When Cd2STe in Pmn21 is calculated with HSE, the computed smallest direct gap is 1.222 eV. When La5NO2S4 in P-1 is calculated with HSE, the lattice constant a is 4.081 Å, the lattice constant b is 8.130 Å and the lattice constant c is 16.75 Å. We ran HSE on AlBiS2(110) surface in P2/c (t_film = 9.6 Å) (remark: doubtful: it includes the strain energy of another functional's geometry) and found that its surface energy is 0.48 J/m2. We ran GGA-PBEsol on H_i× in RuSn in Pm-3m (32-atom supercell) (remark: doubtful: the moment doesn't fit the electron count, so bands are partly filled on this k-mesh) and found that its net spin moment of the cell is 0.810 μB and its largest spin moment on one atom is 0.071 μB. When YGaF6 in Fm-3m is calculated with SevenNet-l3i5 (machine-learned potential), the formation energy is -3.41 eV/atom. When a (10-10) film of La3Pt2NiSn3 (about 13 Å thick (on the ordered crystal's own axes)) is calculated with GGA-PBEsol, the lattice constant a is 4.077 Å, the lattice constant b is 7.588 Å, the mean distance to the nearest neighbour is 2.843 Å and the height between the outermost atoms is 11.63 Å. When Pt4NiAg(110) surface in P4/mmm (t_film = 7.8 Å) is calculated with LDA, the computed band gap is 0.00 eV. We ran DD-r2SCANH on LiNbO3-type MgTiO3 in R3c and found that its onset of strong absorption (10 per μm) is 5.897 eV, its reflectance at 589 nm is 12.00 %, its refractive index at 589 nm is 2.060, its extinction coefficient at 589 nm is 0.000, its refractive index at 193 nm is 3.112 and its extinction coefficient at 193 nm is 1.018. Experiment gives MgTiO3 (geikielite (hexagonal), R-3) a refractive index of 2.19 (mean index).